First-principles data

Within r2SCAN + SOC, holes in the valence band of ZnGeO3 [Pnma] is found to have a maximum power factor per unit relaxation time (PF/τ) at 300 K of 19 ×10¹⁰ W/(m K² s), a maximum power factor per unit relaxation time (PF/τ) at 600 K of 31 ×10¹⁰ W/(m K² s) and a maximum power factor per unit relaxation time (PF/τ) at 900 K of 33 ×10¹⁰ W/(m K² s).